Calculated properties

| Formula | System | Theory | Result |
|---|---|---|---|
| β-Si3N4(0001) with 6.0 NH2 and 6.0 NH per nm² | reaction N-SiH2(NEt2)* + N → N-SiH(NEt2)* + NH (hydrogen abstraction by a radical; following N-H* + SiH2(NEt2)2 → N-SiH2(NEt2)* + HNEt2; the grafted Si is bonded to one NH of the surface), 1.50 nm² cell | r2SCAN+rVV10 | N-H distance at the transition state (a bond that the reaction forms) 1.33 Å; Si-H distance at the transition state (a bond that the reaction breaks) 1.75 Å; lower bound on the transition state's imaginary frequency 1251 cm-1 |
| clean (110)-oriented NiAl surface | reaction aniline → NHPh* + H* (by N-H scission), lateral cell area: 0.92 nm² | r2SCAN+rVV10 | N-H distance at the transition state (a bond that the reaction breaks) 1.52 Å; lower bound on the transition state's imaginary frequency 840 cm-1; zero-point correction to the transition-state energy (relative to the separated reactants) -0.18 eV |